DFT results

SG4 gives In₉ZrHf₂ (space group Fmmm) a computed energy gap of 0.00 eV.

DFT (PBEsol) gives AlAgMg₂Se₄ (space group I-42m) a computed energy gap of 1.73 eV.

DFT (PBEsol) gives MgS (space group P6₃mc) (P = 10 GPa) a low-frequency dielectric constant of 6.0. Measurements on MgS (rock salt, Fm-3m) at ambient pressure find a static permittivity of 11.

AM05 gives In2SbGaAlAs5 (space group Cm) a ΔEf of -0.11 eV atom⁻¹.